Computed values

TaNbP2 [Pc], neutral Nb vacancy (site 2 of 2), 32-atom cell
functional: BEEF-vdW
computed highest occupied to lowest unoccupied eigenvalue gap: 0.000 eV